## a single Ag adatom on W(211)
transition-state theory on r2SCAN+rVV10 with PBEsol's prefactor results
remark: this method missed its lab check on barriers; the program warned about an electronic state; the slab's magnetism may be an artefact
rate per path of hopping in the second easiest direction (25 °C): 2.2 s⁻¹
rate per path of hopping in the second easiest direction (100 °C): 520 s⁻¹
rate per path of hopping in the second easiest direction (250 °C): 260000 s⁻¹
rate per path of hopping in the second easiest direction (400 °C): 8e+06 s⁻¹

## copper adatom on molybdenum (211)
transition-state theory on r2SCAN+rVV10 results
remark: this method missed its lab check on barriers; the slab's magnetism may be an artefact
rate per path of hopping in the second easiest direction (25 °C): 2.5e-07 s⁻¹
rate per path of hopping in the second easiest direction (100 °C): 0.0017 s⁻¹
rate per path of hopping in the second easiest direction (250 °C): 39 s⁻¹
rate per path of hopping in the second easiest direction (400 °C): 10000 s⁻¹

## fluorine adatom on aluminum (110)
transition-state theory on r2SCAN+rVV10 results
remark: this method missed its lab check on barriers
rate per path of hopping in the second easiest direction (25 °C): 920 s⁻¹
rate per path of hopping in the second easiest direction (100 °C): 69000 s⁻¹
rate per path of hopping in the second easiest direction (250 °C): 9.8e+06 s⁻¹
rate per path of hopping in the second easiest direction (400 °C): 1.5e+08 s⁻¹

## one adsorbed F atom on the bare (110) surface of GaAs
transition-state theory on PBEsol with r2SCAN+rVV10's prefactor results
remark: the same calculation in r2SCAN+rVV10 missed its lab check on barriers
rate per path of hopping in the second easiest direction (25 °C): 9.8e-10 s⁻¹
rate per path of hopping in the second easiest direction (100 °C): 2.5e-05 s⁻¹
rate per path of hopping in the second easiest direction (250 °C): 2.7 s⁻¹
rate per path of hopping in the second easiest direction (400 °C): 1600 s⁻¹

## a single Si adatom on bare InAs(110)
transition-state theory on HSE06//r2SCAN+rVV10 with r2SCAN+rVV10's prefactor results
remark: the same calculation in r2SCAN+rVV10 missed its lab check on barriers; the adatom is metastable, as it's lower once it enters or rearranges the surface
rate per path of hopping in the second easiest direction (25 °C): 1.4e-05 s⁻¹
rate per path of hopping in the second easiest direction (100 °C): 0.059 s⁻¹
rate per path of hopping in the second easiest direction (250 °C): 780 s⁻¹
rate per path of hopping in the second easiest direction (400 °C): 150000 s⁻¹